Computed values

Q: What does r²SCAN+rVV10 give for Fddd RuGa<sub>2</sub>(111) with a P6<sub>3</sub>/mmc NiAs(10-10) overlayer?
A: The minimum atom–atom distance between film and substrate is 2.37 Å and the potential step due to the interface dipole is 0.414 eV.

Q: What does r²SCAN+rVV10 give for P6<sub>3</sub>/mmc K<sub>3</sub>As(0001) with an I4<sub>1</sub>/amd Sn(101) overlayer, fit 2 (remark: this method failed a lab check: work of separation)?
A: The ideal work of separation (W<sub>sep</sub>) is 0.856 J/m2.

Q: What does r²SCAN+rVV10 give for P2<sub>1</sub>/c NdCuS<sub>2</sub>(001) with a Fm-3m Pt(111) overlayer, fit 2?
A: The minimum atom–atom distance between film and substrate is 2.22 Å and the potential step due to the interface dipole is 0.876 eV.

Q: What does r²SCAN+rVV10 with HSE06 band edges give for the P6<sub>3</sub>mc GaN(10-10)/C2/c ZnSiO<sub>3</sub>(100) heterojunction?
A: The ΔE<sub>v</sub> (GaN relative to ZnSiO<sub>3</sub>) is 1.64 eV and the ΔE<sub>c</sub> (GaN relative to ZnSiO<sub>3</sub>) is -0.707 eV.

Task: estimate the r²SCAN+rVV10 result for R-3m RbHoO2(10-14) on R-3c Al2O3(11-23).
Answer: ideal work of separation (W<sub>sep</sub>) 1.87 J/m2, minimum atom–atom distance between film and substrate 1.75 Å and potential step due to the interface dipole -2.25 eV

Task: estimate the r²SCAN result for Sr<sub>2</sub>PdSn<sub>6</sub> (P-3m1).
Answer: average volume per atom 27.0 Å³ per atom

Task: estimate the r²SCAN+rVV10 result for monolayer MoSSe (S side down) on Al(111).
Answer: unrelaxed interfacial cleavage energy 0.480 J/m2, interfacial separation d<sub>int</sub> 2.97 Å, WF of the contact 4.17 eV and vacuum level with the sheet relative to that without it -0.164 eV

Task: estimate the r²SCAN+rVV10 with HSE06 band edges result for Bi(0001) on a CaSnO<sub>3</sub>(001) substrate.
Answer: n-SBH 0.810 eV